DFT results

Formula; Symmetry; System; Theory; Remark; Electron work function [eV]
Zr4CoGa; P4/mcc; (110) surface, 9.2 Å film; DFT-r2SCAN; -; 3.22
Hf2 Mn1 Rh1; -; (110) film, with a thickness of about 9 Å; DFT (LDA); -; 4.09
YNb2O6; C2/m; (010) surface, 3.8 Å film; DFT-r2SCAN; -; 3.60
Y2TeSe; P63/mmc; (11-20) surface, 4.1 Å film; DFT-r2SCAN; -; 3.58
In1 Pt4 (100) surface; I4/m; d_slab = 12.5 Å; DFT (LDA); -; 5.37
BaPdIn; P213; (001) surface, 10.7 Å film; DFT-PBEsol; -; 3.26
Ge3S2Se4; -; sheet; DFT-PBEsol; doubtful: the result may owe much to the strain of another method's geometry; 5.61
ordered Ta0.5Nb0.5Mo (110) surface; P4/mmm; d_slab = 6.8 Å; optB88-vdW; -; 4.84
Sr3Al2Ge4; C2/m; (110) surface, 11.8 Å film; HSE12; doubtful: the differences between the cells may be largely numerical noise or rounding; 3.07
BaPd2SnSb; P4/nmm; (100) surface, 4.7 Å film; DFT-HSE06; -; 3.67
Ta5W4Zn; -; (101) film, about 13 Å thick ({510} on the underlying cubic axes), with V for the outermost Ta; DFT-HSE06; doubtful; 3.81
In1 Sc1 Zr4 (010) surface; Cmmm; d_slab = 14.1 Å; r2SCAN+SOC; -; 3.91
Pb1 Te3 (100) surface; P4/nmm; d_slab = 8.9 Å; DFT-PBEsol; -; 4.43
Al3 Ni2 Ru3 Ti2 (110) surface; P4mm; d_slab = 4.3 Å; r2SCAN+rVV10; -; 4.67
Bi1 In1 (11-20) surface; P-6m2; d_slab = 15.4 Å; r2SCAN+SOC; -; 3.82
ordered Zr0.75Ti0.25Te2; -; substitutional bismuth impurity at the tellurium site (next to 1 Ti and 2 Zr) in a sheet, 1 out of 24; DFT-HSE06; -; 5.13